Simulation summary

Compound	Space group	System	Method	Surface energy [J/m²]
TaGaSr2O6	I4/m	(001) surface	r2SCAN+rVV10	1.54